Calculated properties

We ran revPBE+D3(BJ) on ordered Mg0.5Cd0.5Se (I-42d, no. 122) and found that its volume is 26.6 Å³/atom.

When ScGaAs2O8 (P-4, no. 81) is calculated with r2SCAN meta-GGA, the volume is 18.4 Å³/atom.

When zinc blende CuCl (F-43m, no. 216) (-2% [001] uniaxial strain) is calculated with PBE+D4, the calculated band gap is 0.52 eV. Experiment gives unstrained CuCl (F-43m) a band gap of 3.3 eV.

When a sheet of CoSb2Se4 is calculated with DFT (PBE), the work function is 4.42 eV.

We ran r2SCAN meta-GGA on B-α CsSnI3 and found that its Poisson's ratio (Hill average) is 0.285, its longitudinal speed of sound in a polycrystal is 2.601 km/s, its transverse speed of sound in a polycrystal is 1.426 km/s and its elastic Debye temperature is 129.6 K.

We ran HSE06@PBE on ordered Hf0.5Zr0.5O2 (Pc, no. 7) and found that its calculated band gap is 6.02 eV.

We ran DFT-LDA on CaGe (Cmcm, no. 63) and found that its lowest optical phonon at the zone centre (negative if imaginary) is 93.80 cm⁻¹.

We ran LAK on Cs2HgInF6 (Fm-3m, no. 225) (at 3 gigapascals) and found that its density of states at the Fermi level is 0.261 states/eV per atom.

We ran DFT (PBE) on Pb2ZrTiO6 (P4/mmm, no. 123) (remark: doubtful) and found that its mean electron effective mass is 0.28 m_e.

When W3ReS6Se2 (P3m1, no. 156) is calculated with revTPSS (remark: doubtful: it includes the strain energy of another functional's geometry), the formation energy is -0.62 eV/atom.

When Pb2ZnSSe2 (I-4m2, no. 119) is calculated with r2SCAN meta-GGA (remark: doubtful), the mean electronic relative permittivity is 7.659 and the long-wavelength refractive index (mean over directions) is 2.768.

We ran DFT (PBE) on InSbS2 (P-6m2, no. 187) (remark: without LO-TO splitting) and found that its highest zone-center phonon frequency is 276 cm-1.